First-principles data

Task: estimate the optB88-vdW//r2SCAN+rVV10 result for an inhibitor layer of (dimethylamino)trimethylsilane (bound by SiMe3(NMe2) + H* → SiC3H9* + C2H7N) on hydroxylated rutile SnO2(110), with 4.7 terminal OH and 4.7 bridging OH per nm² (1.29 nm² supercell) (remark: r2SCAN+rVV10 missed its lab check on layers' densities and losses; this layer may not form).
Answer: coverage-dependent reaction energy per added molecule (0 to 0.8 molecules per nm²) -0.83 eV, coverage-dependent reaction energy per added molecule (0.8 to 1.6 molecules per nm²) -0.92 eV, coverage-dependent reaction energy per added molecule (1.6 to 2.3 molecules per nm²) -1.05 eV and coverage-dependent reaction energy per added molecule (2.3 to 3.1 molecules per nm²) 0.39 eV

Task: estimate the transition-state theory on ωB97M-V//r2SCAN+rVV10 result for the reaction O-H* + Ru(EtCp)(dmpd) → O-Ru(EtCp)* + Hdmpd (Ru(EtCp)(dmpd) = (2,4-dimethylpentadienyl)(ethylcyclopentadienyl)ruthenium) on a-HfO2 (6.7 OH/nm²) (1.19 nm² supercell, gas pressure 10 Pa) (remark: not checked against measurements; one patch of a glass that a learned potential made).
Answer: Arrhenius-form activation energy for release of the gaseous product from the surface at 250 °C 0.88 eV and log10(k_des/s⁻¹) of the gaseous product at 250 °C 11.6

Task: estimate the r2SCAN+rVV10 result for Ruddlesden-Popper Sr3Ti2O7 ((001) film at -2% biaxial strain, space group Ccce) (remark: not checked against measurements).
Answer: effective coordination number of Ti 5.9, greatest distance of any Ti atom from its ideal site 0.03 Å and greatest distance of any O atom from its ideal site 0.12 Å

Task: estimate the ωB97M-V/SMD//B3LYP-D4 result for the aqueous cleavage of the Si-N bond of Si(NHSiH3)3-NH2 (a cluster model of silicon nitride) by water (3 further explicit waters, in pure water, associative path) (remark: this method missed its lab check; the change with temperature is unreliable; ωB97M-V's Si-N barriers are far below those from measured etch rates).
Answer: ΔG‡(80 °C, largest rise from reactants or any earlier minimum) 99.2 kJ mol⁻¹, log10(k_Eyring/s⁻¹) per bond at 80 °C in pure water -1.8, ΔG‡(160 °C, largest rise from reactants or any earlier minimum) 114.2 kJ mol⁻¹ and log10(k_Eyring/s⁻¹) per bond at 160 °C in pure water -0.8

Task: estimate the ωB97M-V/SMD//B3LYP-D4 with 12 explicit outer waters and a learned potential's vibrations result for the aqueous conversion of [Bi(NH3)5(H2O)3]³⁺ (square antiprismatic, singlet) to [Bi(NH3)5(H2O)2]³⁺ (capped trigonal prismatic, singlet) (stoichiometry completed with H₂O(l)) (remark: not checked against measurements; unsure by about 10 kJ/mol).
Answer: Gibbs energy change under standard-state conditions at 25 °C 26.0 kJ mol⁻¹

Task: estimate the HSE06 on r2SCAN geometries result for an O atom (bonded to 3 In; to 4 In without the defect; 2.72 Å from the defect) at an O vacancy (charge +2; the missing O was bonded to 3 In and 1 Zn; nearest metals In at 2.3 Å, In at 2.7 Å, Zn at 2.7 Å, In at 2.8 Å and In at 3.4 Å) in amorphous mixed oxide of indium, gallium and zinc in the atomic proportions 5:1:3 (remark: such values missed their lab check; a learned potential made the glass; includes a lasting rearrangement of the glass).
Answer: ¹⁷O NMR quadrupolar coupling parameter C_Q 4.32 MHz

Q: What does transition-state theory on r2SCAN+rVV10 (no better than guessing on published processes) give for the initial uptake of HfCl4 after the inhibitor benzotriazole (100 Pa; a layer with a one-molecule gap in each cell wherever it stays) on clean Cu(111) surface versus an a-SiO2 surface with 4.1 OH groups per nm² (precursor supplied at 10 Pa) (remark: this method missed its lab check on sticking probabilities; first steps on ideal surfaces, not a film's selectivity; one patch of a glass that a learned potential made; the limits are for a further step that takes 1 s or no time; the slab has a lower form; this approach missed its lab check on selectivity; uptake on Cu(111) may be too high; uptake on SiO2 may be too low)?
A: The lower limit of log10 r_uptake(Cu(111)) − log10 r_uptake(SiO2) at 250 °C is -13.1, the lower limit of log10 r_uptake(Cu(111)) − log10 r_uptake(SiO2) at 350 °C is -11.5, the upper bound for the uptake rate on Cu(111) relative to that on SiO2, as log10, at 250 °C is 1.7 and the upper bound for the uptake rate on Cu(111) relative to that on SiO2, as log10, at 350 °C is 0.9.

Task: estimate the DD-PBE0 result for the O-site N dopant in amorphous InGaZnO (In/Ga/Zn = 2/1/3) (O site coordinated by one Ga (1.86 Å), two Zn (1.99, 2.07 Å) and one In (2.24 Å) in the pristine host) (remark: a learned potential made the glass; not checked against measurements, and a related check on crystals missed; one site in one model).
Answer: (+/−) thermodynamic transition level below the conduction band edge 1.56 eV and (+/−) thermodynamic transition level above the valence band edge 1.47 eV

Q: What does PBE0-D3(BJ)/SMD//B3LYP-D4 with no outer waters and a literature proton hydration energy give for the reaction [MoO2F3(H2O)]⁻(aq) ⇌ [MoO2F3(OH)]²⁻(aq) + H⁺(aq) (remark: the same calculation in ωB97M-V/SMD missed its lab check; the method's mean absolute error on like measurements is 4.1 log units)?
A: The dissociation constant (pKa, 25 °C) is 11.8.

Task: estimate the r2SCAN with semicore states result for a Ga atom (bonded to 5 O at 1.86 to 2.08 Å) in amorphous InGaZnO4 cooled from the melt at 3 K/ps (non-defective cell, melt-quench realization 7) (remark: such values missed their lab check; a learned potential made the glass).
Answer: C_Q(⁷¹Ga) 21.9 MHz

Q: What does rev-vdW-DF2 give for cyclo[CH(SiCl)CHCHCHCH] adsorbate on the Si-terminated (110) surface of Mo3Si?
A: The sum of net atomic Bader charges over the adsorbate is -1.45 e, the ΔΦ_ads at an area of 1.35 nm² per adsorbate is -0.17 eV and the highest harmonic wavenumber of the adsorbate is 3004 cm-1.

Q: What does HSE06 at r2SCAN's lattice give for the H_i–Sc_Ga pair in hexagonal GaN (Cs geometry, charge q = -1)?
A: The average distance between the defect H atom and 2 neighboring Ga atoms is 1.866 Å.